[HISS] O vacancy with 2 Al substituting for 2 adjacent Hf near the monoclinic HfO2(001)/amorphous SiO2 interface, distance to interface 1 = 0.2 Å, in m-HfO2 (remark: one site in one model; involves a charge at which the stack's own anions bond to each other; its depth differs with its charge; the same calculation in HSE06 missed its lab check): trap level Et(+2/+1) above EV of monoclinic HfO2 = 1.29 eV